Computed values

stibivanite (Sb2VO5) in C2/c, no spin
functional: optB86b-vdW+U
remark: doubtful: it includes the strain energy of another functional's geometry
energy relative to the ferromagnetically initialized configuration: 938.8 meV per V atom

V$_2$ZrSe$_4$Te$_2$ in P3m1, trigonal, alternating spin-up and spin-down (10-10) planes
functional: mBEEF
remark: doubtful: it includes the strain energy of another functional's geometry
energy relative to the ferromagnetically initialized configuration: 46.73 meV per V atom